Computed values

The adsorbed product of the step O-H* + SiPh(OMe)3 → O-SiPh(OMe)2* + MeOH on OH-terminated α-cristobalite SiO2(101) bearing 4.9 single Si–OH groups per square nanometer (surface concentration Γ = 0.61 nm⁻²) was studied in r2SCAN on r2SCAN+rVV10 geometries (remark: the product may have lower forms), where its vacuum level (VL) shift due to the adsorbate, referenced to the adsorbate-free surface equals -0.68 eV.
Within r2SCAN on r2SCAN+rVV10 geometries, the adsorbed product of the step O-AlEt2* + H2O → O-AlEt(OH)* + C2H6 (earlier: AlEt3 monomer binds at O-H and loses Et as C2H6) on hydroxylated α-Al2O3(0001) termination with 15.3 μ-OH/nm² (surface concentration Γ = 0.73 nm⁻²) (remark: the product may have lower forms) is found to have a vacuum level (VL) shift due to the adsorbate, referenced to the adsorbate-free surface of 0.38 eV.
Within r2SCAN on r2SCAN+rVV10 geometries, reacted acetic acid (split into C2H3O (on Hf and O) and OH (on Hf)) on HfO2(001) (monoclinic, clean surface) (surface concentration Γ = 0.95 nm⁻²) (remark: the surface is metastable, as it has a lower form; other products may be lower) is found to have a vacuum level (VL) shift due to the adsorbate, referenced to the adsorbate-free surface of -0.63 eV.
Within r2SCAN on r2SCAN+rVV10 geometries, reacted InMe3 (split into C2H6In (on N) and CH3 (on Si)) on a-Si3N4 with 4.3 NH2/nm² and 4.3 NH/nm² (surface concentration Γ = 0.86 nm⁻²) (remark: one small patch, and a learned potential made the glass; the surface is metastable, as it has a lower form; other products may be lower) is found to have a vacuum level (VL) shift due to the adsorbate, referenced to the adsorbate-free surface of -0.02 eV.
Reacted MeCHO (inserted into a surface Si-Si bond) on Si(100)(2×1) with 0.5 ML OH and 0.5 ML H paired on each dimer, with OH confined to one side of the row (surface concentration Γ = 0.85 nm⁻²) was studied in r2SCAN on r2SCAN+rVV10 geometries (remark: other products may be lower), where its vacuum level (VL) shift due to the adsorbate, referenced to the adsorbate-free surface equals -0.16 eV.
Within r2SCAN on r2SCAN+rVV10 geometries, reacted MoO2Cl2 (split into Cl2HMoO (with H from the slab, on Ge) and O (on Si)) on dimerized (100) surface of Si0.5Ge0.5 with (2×1) periodicity and one hydrogen atom adsorbed on each dimer atom (surface concentration Γ = 0.82 nm⁻²) (remark: one random arrangement of the alloy; other products may be lower) is found to have a vacuum level (VL) shift due to the adsorbate, referenced to the adsorbate-free surface of 0.22 eV.